Relaxed structures from a DFT study of one added water molecule (whole or as two hydroxyls) in amorphous Ga2O3

They can include metastable forms and reference structures, such as a clean host or a free molecule. Learned potentials proposed many of the starting structures, and made any amorphous part.

A periodic cell (72 Ga, 2 H and 109 O atoms), relaxed in r2SCAN:
183
Lattice="12.9124 0 0 0 12.9124 0 0 0 12.9124" pbc="T T T"
Ga 4.455 5.087 0.081
Ga 10.108 6.735 0.058
O 4.229 6.963 0.305
Ga 8.076 11.649 0.337
O 4.367 3.178 0.377
H 8.111 9.088 0.546
Ga 7.873 1.767 0.605
Ga 0.257 3.395 0.628
O 0.431 8.869 0.794
O 0.852 1.712 0.927
O 11.319 3.585 0.869
O 7.656 9.842 0.987
O 9.187 5.356 1.128
O 2.786 10.998 1.174
O 7.175 0.131 1.26
Ga 7.402 5.026 1.317
O 11.371 6.448 1.435
Ga 0.303 6.605 1.395
H 6.804 9.429 1.38
Ga 0.987 10.495 1.392
Ga 10.68 0.358 1.49
O 0.34 12.191 1.504
Ga 4.267 9.876 1.65
O 6.934 3.26 1.666
O 0.977 4.772 1.656
O 9.694 11.722 1.742
Ga 3.747 12.642 1.723
O 9.37 1.672 1.752
O 4.379 5.076 2.038
Ga 5.114 3.12 2.098
Ga 10.639 4.731 2.215
Ga 4.8 7.084 2.16
O 4.925 1.204 2.317
O 3.283 8.379 2.323
O 5.802 8.899 2.301
O 6.747 6.418 2.353
O 5.011 11.457 2.39
Ga 0.745 0.859 2.633
O 11.725 0.962 2.877
Ga 6.407 12.86 2.914
O 2.58 0.337 2.98
O 0.473 7.225 3.163
O 1.113 10.105 3.236
Ga 9.341 11.042 3.397
Ga 8.98 1.982 3.544
O 9.541 3.742 3.473
Ga 0.763 4.322 3.464
Ga 1.863 8.439 3.46
O 11.936 4.972 3.626
O 7.522 11.493 3.595
O 1.08 2.539 3.708
Ga 6.84 9.739 3.679
O 4.294 3.168 3.803
O 8.702 9.318 3.779
O 7.264 1.435 3.868
Ga 3.884 1.319 4.011
O 4.692 6.674 4.038
Ga 3.878 4.972 4.127
Ga 6.522 6.444 4.185
Ga 11.736 6.838 4.189
O 9.789 6.481 4.303
O 2.045 5.233 4.457
O 10.83 11.368 4.517
O 0.57 12.873 4.455
Ga 11.567 0.271 4.617
Ga 1.527 11.325 4.57
O 5.321 0.089 4.665
O 7.23 4.888 4.805
Ga 9.081 4.858 4.825
O 11.139 8.543 4.779
O 9.819 0.943 4.88
Ga 9.224 8.101 5.101
O 3.142 10.616 5.098
O 7.229 7.773 5.218
O 2.197 8.005 5.233
O 5.767 9.951 5.159
Ga 1.213 1.709 5.396
Ga 4.721 11.452 5.444
O 2.943 0.943 5.553
Ga 6.691 1.219 5.634
Ga 11.616 10.094 5.644
O 12.303 1.618 5.844
Ga 1.441 6.44 5.822
O 4.716 4.913 5.906
O 12.502 6.334 5.915
O 0.472 10.544 5.872
O 7.843 2.727 6.119
Ga 6.278 3.894 6.17
O 9.927 4.59 6.439
O 5.325 2.241 6.468
Ga 6.253 8.713 6.534
Ga 2.961 9.159 6.516
O 7.705 0 6.647
Ga 9.49 0.441 6.649
O 1.905 2.856 6.706
O 9.317 8.14 6.971
Ga 3.555 1.941 7.115
Ga 11.491 5.313 7.086
O 4.499 8.388 7.149
O 5.064 11.838 7.228
O 10.833 12.231 7.152
O 2.123 5.614 7.29
O 7.408 10.003 7.397
Ga 11.835 2.201 7.467
Ga 8.736 3.584 7.529
Ga 3.924 5.315 7.473
O 11.779 9.529 7.469
O 7.15 4.663 7.642
O 9.939 1.992 7.692
O 1.418 8.319 7.73
Ga 0.729 10.121 7.673
O 2.616 10.535 7.721
Ga 6.835 11.703 7.721
O 12.464 3.927 7.751
Ga 1.451 4.002 8.107
Ga 10.812 8.147 8.055
O 6.711 7.654 8.22
O 3.19 0.608 8.343
O 3.703 3.679 8.355
O 11.005 6.345 8.542
Ga 8.168 8.766 8.61
Ga 3.801 11.581 8.649
O 4.736 6.187 8.827
O 0.423 11.521 8.825
O 12.289 1.252 8.938
Ga 11.549 12.36 8.873
Ga 6.562 5.768 8.956
Ga 4.882 8.166 9.076
O 9.429 3.947 9.226
Ga 1.608 7.66 9.428
O 4.995 10.077 9.429
O 9.81 8.477 9.546
O 6.858 12.154 9.464
O 1.509 2.894 9.558
Ga 9.766 1.969 9.693
O 1.14 5.913 9.688
O 9.968 0.123 9.786
Ga 9.785 5.654 9.831
O 7.898 1.872 9.856
Ga 2.5 1.003 10.007
Ga 4.127 3.815 10.143
O 7.987 6.151 10.125
O 5.956 4.236 10.208
O 3.24 8.085 10.186
O 7.745 9.439 10.326
O 3.216 12.053 10.373
Ga 12.887 2.362 10.466
O 0.519 8.892 10.465
Ga 6.371 10.607 10.525
Ga 0.372 10.782 10.517
O 11.526 11.236 10.511
O 3.891 2.061 10.701
Ga 7.359 0.319 10.901
O 11.055 2.607 10.922
O 5.716 7.711 10.893
Ga 7.206 3.179 10.98
O 0.967 0.9 11.127
Ga 1.447 5.261 11.343
Ga 9.432 9.124 11.289
O 3.32 4.93 11.439
Ga 10.298 12.28 11.49
O 10.411 5.462 11.552
Ga 7.12 6.836 11.66
O 0.433 3.793 11.778
Ga 4.156 8.115 11.804
O 6.607 11.728 11.935
O 6.413 1.713 11.978
O 10.97 8.192 12.072
Ga 12.791 8.252 12.08
O 9.393 10.767 12.112
O 1.205 11.276 12.073
Ga 3.165 11.335 12.095
O 8.758 0.373 12.196
Ga 10.312 3.716 12.225
Ga 4.59 1.64 12.329
O 8.523 3.233 12.298
O 0.782 6.621 12.481
O 8.527 7.74 12.461
O 4.276 9.813 12.521
Ga 0.418 0.144 12.744
O 11.441 0.253 12.706
O 6.42 5.408 12.664
O 3.728 0.121 12.837

A periodic cell (72 Ga, 2 H and 109 O atoms), relaxed in HSE06:
183
Lattice="12.9124 0 0 0 12.9124 0 0 0 12.9124" pbc="T T T"
Ga 4.458 5.095 0.075
Ga 10.103 6.735 0.052
O 4.237 6.972 0.3
Ga 8.078 11.644 0.333
O 4.381 3.18 0.365
H 8.108 9.081 0.533
Ga 7.88 1.763 0.609
Ga 0.243 3.398 0.618
O 0.414 8.906 0.796
O 0.826 1.718 0.923
O 11.309 3.599 0.859
O 7.659 9.832 0.979
O 9.177 5.364 1.129
O 2.79 11.006 1.178
O 7.187 0.126 1.259
Ga 7.394 5.033 1.313
O 11.359 6.447 1.432
Ga 0.287 6.575 1.408
H 6.816 9.426 1.379
Ga 0.994 10.506 1.405
Ga 10.679 0.345 1.494
O 0.352 12.199 1.5
O 6.933 3.267 1.659
O 0.959 4.757 1.665
Ga 4.267 9.879 1.651
O 9.701 11.711 1.748
Ga 3.756 12.649 1.722
O 9.374 1.661 1.76
O 4.38 5.076 2.018
Ga 5.115 3.124 2.086
Ga 10.627 4.734 2.21
Ga 4.801 7.08 2.157
O 4.946 1.208 2.318
O 3.292 8.381 2.333
O 5.805 8.905 2.299
O 6.737 6.412 2.361
O 5.008 11.461 2.392
Ga 0.746 0.86 2.625
O 2.591 0.394 2.946
O 11.726 0.937 2.881
Ga 6.415 12.86 2.911
O 0.471 7.223 3.158
O 1.13 10.096 3.242
Ga 9.342 11.031 3.397
O 9.54 3.742 3.475
Ga 0.75 4.313 3.471
Ga 1.868 8.427 3.463
Ga 8.993 1.976 3.55
O 11.929 4.98 3.615
O 7.526 11.489 3.584
O 1.046 2.534 3.721
Ga 6.833 9.746 3.676
O 4.29 3.172 3.786
O 8.691 9.32 3.789
O 7.282 1.423 3.872
Ga 3.897 1.323 3.999
O 4.687 6.653 4.031
Ga 3.872 4.962 4.135
Ga 6.514 6.442 4.189
Ga 11.732 6.836 4.192
O 9.786 6.478 4.313
O 0.589 12.856 4.436
O 2.038 5.223 4.456
O 10.822 11.361 4.533
Ga 11.577 0.253 4.616
Ga 1.523 11.302 4.585
O 5.326 0.088 4.663
O 7.228 4.896 4.819
Ga 9.076 4.857 4.824
O 11.132 8.536 4.771
O 9.837 0.948 4.888
Ga 9.215 8.097 5.097
O 3.143 10.617 5.113
O 7.217 7.772 5.219
O 2.188 7.999 5.243
O 5.772 9.962 5.16
Ga 1.222 1.68 5.386
Ga 4.721 11.456 5.449
O 2.955 0.932 5.537
Ga 6.695 1.219 5.629
Ga 11.612 10.075 5.644
Ga 1.438 6.428 5.822
O 12.328 1.552 5.87
O 4.709 4.907 5.914
O 12.501 6.325 5.912
O 0.46 10.542 5.877
O 7.835 2.73 6.122
Ga 6.276 3.896 6.176
O 9.923 4.587 6.433
O 5.325 2.24 6.455
Ga 6.253 8.723 6.534
Ga 2.957 9.157 6.531
O 7.706 0.004 6.645
Ga 9.491 0.437 6.649
O 1.924 2.831 6.686
O 9.311 8.157 6.963
Ga 3.565 1.92 7.102
Ga 11.487 5.306 7.082
O 4.505 8.407 7.155
O 5.066 11.842 7.231
O 10.809 12.222 7.178
O 2.112 5.594 7.291
O 7.398 10.009 7.403
Ga 11.831 2.185 7.463
Ga 8.737 3.582 7.523
Ga 3.914 5.305 7.481
O 11.786 9.502 7.457
O 7.147 4.652 7.649
O 9.939 1.988 7.689
O 12.469 3.911 7.707
Ga 0.725 10.126 7.675
O 2.612 10.55 7.716
Ga 6.835 11.711 7.72
O 1.435 8.339 7.75
Ga 1.455 3.963 8.07
Ga 10.797 8.143 8.051
O 6.713 7.66 8.22
O 3.194 0.612 8.346
O 3.697 3.676 8.361
O 10.983 6.339 8.526
Ga 8.165 8.774 8.607
Ga 3.801 11.579 8.65
O 4.744 6.192 8.812
O 0.408 11.51 8.83
O 12.274 1.256 8.946
Ga 6.561 5.769 8.949
Ga 11.541 12.364 8.883
Ga 4.892 8.173 9.077
O 9.437 3.942 9.213
O 5.001 10.086 9.433
O 1.494 2.903 9.544
Ga 1.616 7.695 9.454
O 9.805 8.488 9.538
O 6.877 12.16 9.46
Ga 9.771 1.971 9.693
O 1.127 5.97 9.722
O 9.97 0.131 9.804
Ga 9.779 5.644 9.825
O 7.906 1.875 9.864
Ga 2.504 0.999 10.009
Ga 4.122 3.816 10.146
O 7.985 6.147 10.116
O 5.951 4.23 10.214
O 3.26 8.094 10.191
O 7.752 9.445 10.321
O 3.223 12.061 10.373
Ga 12.888 2.372 10.466
O 0.534 8.912 10.499
Ga 6.387 10.616 10.512
Ga 0.37 10.792 10.528
O 11.53 11.251 10.518
O 3.879 2.068 10.706
Ga 7.372 0.319 10.902
O 11.057 2.619 10.919
O 5.725 7.722 10.892
Ga 7.196 3.168 10.983
O 0.971 0.919 11.128
Ga 1.444 5.283 11.349
Ga 9.435 9.123 11.287
O 3.315 4.929 11.442
O 10.39 5.459 11.548
Ga 10.3 12.28 11.499
Ga 7.125 6.837 11.65
O 0.439 3.807 11.776
Ga 4.173 8.13 11.806
O 6.624 11.725 11.925
O 6.412 1.703 11.971
O 10.97 8.183 12.063
Ga 12.789 8.259 12.101
O 9.398 10.765 12.111
O 1.215 11.307 12.065
Ga 3.166 11.346 12.098
O 8.76 0.37 12.203
Ga 10.302 3.716 12.219
Ga 4.593 1.641 12.323
O 8.518 3.226 12.296
O 0.78 6.632 12.51
O 8.528 7.742 12.452
O 4.264 9.822 12.529
Ga 0.416 0.151 12.741
O 11.441 0.245 12.714
O 6.421 5.423 12.662
O 3.746 0.121 12.838

A periodic cell (72 Ga and 108 O atoms), relaxed in r2SCAN:
180
Lattice="12.9124 0 0 0 12.9124 0 0 0 12.9124" pbc="T T T"
Ga 4.482 5.094 0.096
Ga 10.122 6.731 0.078
O 4.26 6.966 0.311
Ga 8.175 11.818 0.342
O 4.393 3.181 0.383
Ga 7.884 1.862 0.64
Ga 0.289 3.387 0.634
O 0.48 8.854 0.791
O 0.867 1.697 0.935
O 11.352 3.572 0.878
O 9.224 5.328 1.139
O 2.85 10.979 1.142
O 7.196 0.216 1.262
Ga 7.432 5.047 1.333
O 11.402 6.44 1.449
Ga 0.335 6.605 1.399
Ga 1.052 10.475 1.39
Ga 10.707 0.37 1.491
O 0.396 12.172 1.505
Ga 4.383 9.879 1.587
O 6.956 3.278 1.687
O 1.014 4.766 1.655
O 9.677 11.735 1.746
Ga 3.772 12.634 1.72
O 9.402 1.683 1.76
Ga 5.126 3.132 2.109
O 4.427 5.074 2.053
Ga 10.679 4.723 2.227
Ga 4.891 7.137 2.158
O 5.897 8.897 2.185
O 4.943 1.211 2.326
O 3.36 8.411 2.319
O 6.795 6.415 2.387
O 5.058 11.471 2.378
Ga 0.775 0.839 2.64
O 11.751 0.929 2.886
Ga 6.424 12.878 2.914
O 2.61 0.313 2.989
O 0.525 7.228 3.163
O 1.174 10.101 3.235
Ga 9.375 11.029 3.418
O 9.592 3.728 3.496
Ga 0.806 4.318 3.465
Ga 1.937 8.436 3.45
O 7.551 11.475 3.494
Ga 9.017 1.976 3.565
O 11.98 4.97 3.631
Ga 6.855 9.727 3.551
O 1.103 2.529 3.707
O 8.721 9.303 3.744
O 4.309 3.168 3.812
O 7.302 1.423 3.887
Ga 3.909 1.315 4.016
O 4.734 6.694 4.036
Ga 3.917 4.99 4.106
Ga 6.555 6.429 4.216
Ga 11.775 6.837 4.187
O 9.829 6.473 4.311
O 2.083 5.234 4.454
O 10.863 11.351 4.518
O 0.6 12.863 4.466
Ga 11.6 0.254 4.638
Ga 1.572 11.319 4.574
O 5.357 0.081 4.672
O 7.268 4.861 4.804
Ga 9.119 4.856 4.837
O 11.165 8.542 4.761
O 9.845 0.917 4.89
Ga 9.25 8.098 5.097
O 5.853 9.94 5.105
O 3.189 10.614 5.113
O 2.243 8.005 5.231
O 7.29 7.729 5.259
Ga 1.238 1.714 5.401
Ga 4.791 11.42 5.432
O 2.967 0.951 5.555
Ga 11.653 10.071 5.649
Ga 6.716 1.21 5.655
Ga 1.473 6.445 5.816
O 12.329 1.613 5.853
O 4.758 4.917 5.896
O 12.534 6.337 5.918
O 0.508 10.535 5.873
O 7.875 2.711 6.141
Ga 6.313 3.887 6.174
O 5.35 2.24 6.476
O 9.959 4.588 6.454
Ga 6.315 8.732 6.519
Ga 2.999 9.161 6.518
Ga 9.512 0.437 6.665
O 1.922 2.859 6.716
O 7.725 12.909 6.69
O 9.353 8.178 6.972
Ga 3.576 1.946 7.116
Ga 11.52 5.327 7.098
O 4.557 8.423 7.14
O 10.858 12.222 7.15
O 5.095 11.815 7.226
O 2.156 5.615 7.281
O 7.435 10.022 7.429
Ga 11.868 2.206 7.477
Ga 8.767 3.581 7.544
Ga 3.954 5.312 7.458
O 11.816 9.516 7.475
O 7.183 4.662 7.643
O 9.971 1.985 7.703
O 1.455 8.308 7.727
Ga 0.76 10.11 7.678
O 2.639 10.529 7.734
O 12.489 3.933 7.764
Ga 6.847 11.71 7.78
Ga 1.48 4.014 8.123
Ga 10.817 8.165 8.091
O 6.749 7.666 8.23
O 3.22 0.608 8.34
O 3.72 3.686 8.359
O 11.021 6.354 8.555
Ga 8.187 8.787 8.648
Ga 3.826 11.582 8.649
O 4.767 6.193 8.805
O 0.434 11.505 8.838
O 12.297 1.242 8.948
Ga 6.595 5.784 8.946
Ga 11.57 12.342 8.871
Ga 4.917 8.171 9.067
O 9.46 3.936 9.244
Ga 1.639 7.638 9.422
O 5.017 10.077 9.45
O 6.807 12.159 9.534
O 1.528 2.869 9.554
O 9.816 8.494 9.585
Ga 9.806 1.95 9.701
O 1.182 5.88 9.678
O 9.991 0.093 9.79
Ga 9.809 5.651 9.846
O 7.934 1.862 9.858
Ga 2.524 1.011 10.002
Ga 4.157 3.825 10.145
O 8.011 6.133 10.129
O 5.984 4.24 10.203
O 3.266 8.072 10.179
O 7.753 9.46 10.364
O 3.248 12.066 10.372
Ga 12.911 2.349 10.477
O 0.535 8.861 10.462
Ga 0.381 10.748 10.523
O 11.527 11.186 10.517
Ga 6.355 10.588 10.604
O 3.913 2.071 10.7
Ga 7.377 0.332 10.919
O 11.08 2.585 10.944
O 5.742 7.686 10.882
Ga 7.24 3.185 10.962
O 0.992 0.888 11.134
Ga 1.474 5.251 11.348
O 3.348 4.932 11.447
Ga 9.389 9.088 11.378
Ga 10.328 12.235 11.49
O 10.453 5.458 11.562
Ga 7.141 6.821 11.671
O 0.466 3.778 11.782
Ga 4.188 8.101 11.794
O 6.437 1.718 11.97
O 6.676 11.684 12.03
O 10.986 8.199 12.107
Ga 12.803 8.237 12.085
O 1.229 11.258 12.064
Ga 3.189 11.334 12.083
O 8.81 0.396 12.18
Ga 10.345 3.718 12.234
O 9.384 10.747 12.209
Ga 4.61 1.65 12.328
O 8.547 3.242 12.296
O 0.796 6.606 12.477
O 8.548 7.69 12.46
O 4.341 9.825 12.459
Ga 0.45 0.126 12.748
O 11.466 0.207 12.715
O 6.441 5.396 12.68
O 3.76 0.124 12.835
